Computed values

According to DFT-r2SCAN, P at the O position (P_O) in α-alumina (charge +1, C1 symmetry, atom: the defect's P, with 1 O and 3 Al as neighbours) has an on-site force constant along the stiffest axis (all other atoms fixed) of 41.0 eV/Å², a second-largest eigenvalue of the single-atom Hessian (all other atoms frozen) of 27.5 eV/Å² and a lowest eigenvalue of the single-atom Hessian (all other atoms frozen) of 14.0 eV/Å².